Simulation summary

Within TASK on r²SCAN+rVV10 geometries, a zero-bias MIM junction of FE Hf0.5Zr0.5O2(001) (Pca2_1) with W(110) on both sides (8-cation-plane ordered alloy film, W (bcc) strained to match, abrupt contacts, down-polarized single-domain state, P vs. cubic fluorite, top contact with 1/2 added F per terminal cation) (remark: not checked against measurements) is found to have a normal component of the electric field within the film (negative if directed against the polarisation) of 3.8 MV/cm.